{"compound": "Ba3Fe2O6", "space_group": "R-3c", "method": "r²SCAN+U", "mass density [g cm⁻³]": 5.08, "decomposition energy (negative if stable) [meV per atom]": 28}
{"compound": "In₂SbSe (210)", "space_group": "P4/mmm, #123", "method": "PBEsol", "specific surface energy [J/m2]": 0.41}
{"compound": "Y₂NiAl₄Ge₂ (118)", "space_group": "I4/mmm, #139", "system": "nonmagnetic calculation", "method": "r2SCAN", "specific surface energy [J/m2]": 1.22}
{"compound": "V₆IrGe (100)", "space_group": "Pm3̄, #200", "system": "slab: large", "method": "learned potential, on a structure that it relaxed and DFT didn't", "CO adsorption energy E_ads by machine-learned force field (MLFF-optimised geometry, not re-optimised with DFT) [eV]": -1.93}
{"compound": "BaAl₃Si", "space_group": "I4mm, #107", "method": "PBEsol", "mass density [g cm⁻³]": 3.75, "decomposition energy (negative if stable) [meV per atom]": 12, "N(EF) [per eV per atom]": 0.40}
{"compound": "MgCd7O8", "space_group": "Cm", "method": "HSE06", "volume per atom [Å^3/atom]": 15.7}
{"compound": "Li₂₄CaMn₃Cl₃₂", "space_group": "I4/mmm, #139", "method": "r²SCAN+U", "remark": "the magnetic order is undecided", "largest site-resolved magnetic moment [μ_B]": 4.48, "magnetization [T]": 0.05, "energetic preference for ferromagnetism over the lowest-lying alternative ordering [meV per magnetic atom]": -1}
{"compound": "NaNd₃GeS₇", "space_group": "P6₃, #173", "method": "r2SCAN", "average electron effective mass [m_0]": 0.95}
{"compound": "ZnAl(HAsO₄)(AsO₄)·2H₂O (001)", "space_group": "P2₁, #4", "method": "r²SCAN+rVV10", "ionisation energy [eV]": 8.38}
{"compound": "In₃AsS₃", "space_group": "Cm, #8", "method": "HSE06", "theoretical smallest valence-to-conduction band separation at the same k-point [eV]": 1.27, "theoretical fundamental gap including spin–orbit effects [eV]": 1.17}
{"compound": "Hf15TcO32", "space_group": "P1", "method": "r2SCAN", "ΔHf [eV atom⁻¹]": -3.65}
{"compound": "CrB-type LaGa", "method": "r²SCAN+rVV10", "elongation of the Wulff polyhedron": 1.07, "Wulff shape flatness": 1.356, "surface area fraction of the dominant form on the equilibrium crystal shape [%]": 42, "Wulff-shape surface energy Σγ_hkl A_hkl/ΣA_hkl [J/m2]": 0.92, "formation energy at a particle size of 5 nm [eV atom⁻¹]": -0.472, "sphericity of the Wulff shape": 0.89}